Simulation summary

Formula	Case	Method	Remark	Result
bare TiN(100)	reaction AlH3(NMe3) → AlH3* + NMe3* (AlH3(NMe3) = trihydrido(trimethylamine)aluminium) at a full inhibitor layer of butanethiol (bound by BuSH → C4H9S* + ½ H2; 5.6 per nm²), 1.78 nm² cell, gas at 10 Pa	transition-state theory on optB88-vdW//r2SCAN+rVV10	not checked against measurements; from a constrained structure, not a true saddle; the final products' energy is unknown; the inhibitors move aside, over an unknown barrier; the reference layer relaxed to a lower form; with estimated vibrations	log10 of the net rate per site in s⁻¹, ignoring competing reactions (150 °C) -52.7; log10 of the net rate per site in s⁻¹, ignoring competing reactions (250 °C) -42.6; log10 of the net rate per site in s⁻¹, ignoring competing reactions (350 °C) -35.7
clean Mo(110) surface	reaction InCp → C5H4In* + H* (by C-H scission; InCp = (cyclopentadienyl)indium) at a full inhibitor layer of butanethiol (bound by BuSH → C4H9S* + ½ H2; 5.9 per nm²), less one molecule per cell,, in-plane cell area 1.54 nm², pressure of the gas 10 Pa	transition-state theory on rev-vdW-DF2//r2SCAN+rVV10	not checked against measurements; assumes that the H is carried off; from a constrained structure, not a true saddle; the top may be a constrained point on the way into the layer; with estimated vibrations	log10 of the net rate per site in s⁻¹, ignoring competing reactions (150 °C) -5.9; log10 of the net rate per site in s⁻¹, ignoring competing reactions (250 °C) -4.8; log10 of the net rate per site in s⁻¹, ignoring competing reactions (350 °C) -4.0
hydroxylated monoclinic HfO2(-111), with 2.3 terminal OH and 2.3 bridging OH per nm²	reaction Ru(tmm)(CO)3 → RuC7H6O3* (in which the surface's O-H bond parts; Ru(tmm)(CO)3 = tricarbonyl(trimethylenemethane)ruthenium) at a full inhibitor layer of (dimethylamino)trimethylsilane (bound by SiMe3(NMe2) + H* → SiC3H9* + C2H7N; 3.1 per nm²), less one molecule per cell,, 1.31 nm² cell, gas at 10 Pa	transition-state theory on r2SCAN+rVV10	not checked against measurements; the product can fall back, so it assumes a further step that takes 1 s; the reference layer relaxed to a lower form; with estimated vibrations	log10 of the net rate per site in s⁻¹, ignoring competing reactions (150 °C) -8.5; log10 of the net rate per site in s⁻¹, ignoring competing reactions (250 °C) -9.8; log10 of the net rate per site in s⁻¹, ignoring competing reactions (350 °C) -10.6
clean W(110) surface	reaction MoO2(acac)2 → C10H13MoO6* + H* (by C-H scission; MoO2(acac)2 = bis(acetylacetonato)dioxomolybdenum) at a full inhibitor layer of acetylacetone (enol) (bound by Hacac → C5H7O2* + ½ H2; 2.7 per nm²), less one molecule per cell,, in-plane cell area 1.48 nm², pressure of the gas 10 Pa	transition-state theory on r2SCAN+rVV10	not checked against measurements; assumes that the H is carried off; with estimated vibrations	log10 of the net rate per site in s⁻¹, ignoring competing reactions (150 °C) 4.2; log10 of the net rate per site in s⁻¹, ignoring competing reactions (250 °C) 4.1; log10 of the net rate per site in s⁻¹, ignoring competing reactions (350 °C) 4.1
methylated a-SiO2 (SiOCH model) with 2.8 Si-CH3 and 1.4 OH per nm²	reaction Ru(tmm)(CO)3 → Ru(tmm)(CO)2* + CO (Ru(tmm)(CO)3 = tricarbonyl(trimethylenemethane)ruthenium) at a full inhibitor layer of (3-aminopropyl)triethoxysilane (bound by APTES + H* → SiC7H18NO2* + C2H6O; 0.7 per nm²), in-plane cell area 1.45 nm², pressure of the gas 10 Pa	transition-state theory on optB88-vdW//r2SCAN+rVV10	not checked against measurements; one patch of a glass that a learned potential made; the slab may have a lower form; with estimated vibrations	log10 of the net rate per site in s⁻¹, ignoring competing reactions (150 °C) -13.6; log10 of the net rate per site in s⁻¹, ignoring competing reactions (250 °C) -11.0; log10 of the net rate per site in s⁻¹, ignoring competing reactions (350 °C) -9.2
clean Ru(0001) surface	reaction C6H15O3Si* → C6H14O3Si + H* at a full inhibitor layer of trimethoxy(propyl)silane (bound by Si(nPr)(OMe)3 → SiC6H15O3* + ½ H2; 1.9 per nm²), 1.57 nm² periodic slab model	transition-state theory on optB88-vdW//r2SCAN+rVV10	r2SCAN+rVV10 missed its lab check on layers' densities and losses; faster ways of decomposing weren't searched; the loss may only thin the layer	log10 of the net rate per site in s⁻¹, ignoring competing reactions (150 °C) -0.5; log10 of the net rate per site in s⁻¹, ignoring competing reactions (250 °C) 3.7; log10 of the net rate per site in s⁻¹, ignoring competing reactions (350 °C) 6.5; log10 of the net rate per site in s⁻¹, ignoring competing reactions (450 °C) 8.4
clean Cu(111) surface	reaction RuO4 → RuO3* + O* at a full inhibitor layer of 1-octanethiol (bound by OctSH → C8H17S* + ½ H2; 6.1 per nm²), in-plane cell area 1.48 nm², pressure of the gas 10 Pa	transition-state theory on optB88-vdW//r2SCAN+rVV10	not checked against measurements; from a constrained structure, not a true saddle; the top may be a constrained point on the way into the layer; with estimated vibrations	log10 of the net rate per site in s⁻¹, ignoring competing reactions (150 °C) -18.7; log10 of the net rate per site in s⁻¹, ignoring competing reactions (250 °C) -15.1; log10 of the net rate per site in s⁻¹, ignoring competing reactions (350 °C) -12.5
amorphous Al2O3 with 7.2 OH per nm²	reaction WF6 → WF5* + F* at a full inhibitor layer of bis(dimethylamino)dimethylsilane (bound by SiMe2(NMe2)2 + H* → SiC4H12N* + C2H7N; 1.8 per nm²), 1.11 nm² cell, gas at 10 Pa	transition-state theory on r2SCAN+rVV10	not checked against measurements; a product has no bond to the surface, and might desorb; a surface atom is drawn up, over an unknown barrier; from a constrained structure, not a true saddle; one patch of a glass that a learned potential made; other bonds change too; the slab has a lower form; the top may be a constrained point on the way into the layer; with estimated vibrations	log10 of the net rate per site in s⁻¹, ignoring competing reactions (250 °C) 0.3; log10 of the net rate per site in s⁻¹, ignoring competing reactions (400 °C) 0.0; log10 of the net rate per site in s⁻¹, ignoring competing reactions (550 °C) -0.3
amorphous MoO3 with 4.1 OH per nm² (a model of molybdenum's native oxide)	reaction O-H* + Ru(tmm)(CO)3 → O-Ru(CO)3(tmm·H)* (Ru(tmm)(CO)3 = tricarbonyl(trimethylenemethane)ruthenium) at a full inhibitor layer of pyridine (bound by pyridine → C5H4N* + H*; 2.0 per nm²), 1.46 nm² cell, gas at 10 Pa	transition-state theory on optB88-vdW//r2SCAN+rVV10	not checked against measurements; a structure isn't fully relaxed; from a constrained structure, not a true saddle; its electronic state is in doubt; one patch of a glass that a learned potential made; the product can fall back, so it assumes a further step that takes 1 s; with estimated vibrations	log10 of the net rate per site in s⁻¹, ignoring competing reactions (150 °C) -2.0; log10 of the net rate per site in s⁻¹, ignoring competing reactions (250 °C) -4.2; log10 of the net rate per site in s⁻¹, ignoring competing reactions (350 °C) -5.6